reaction RhH(PF3)4* → RhH(PF3)3* + PF3* on Si-terminated MnP-type RhSi(011) (axes b < a < c) by optB88-vdW//rev-vdW-DF2 (remark: this method puts whole depositions too far uphill) => reaction energy at infinite separation of the adsorbed species -2.16 eV
melt-quenched amorphous InGaZnO4 (quench rate 270 K/ps), Zn atom (bonded to 4 O; 3.17 Å from the defect) at an O vacancy (charge 0; the missing O was bonded to 2 In and 2 Zn; nearest metals Zn at 1.7 Å, In at 1.9 Å, In at 2.1 Å, Zn at 2.6 Å and Zn at 3.2 Å) by r2SCAN meta-GGA (remark: not checked against measurements; a learned potential made the glass; with the core hole its sign may differ) => initial-state Zn 1s core-level binding energy shift relative to the Zn average in the defect-free film 0.37 eV, Zn 1s binding energy shift without final-state effects, relative to the same atom in the absence of the defect 0.11 eV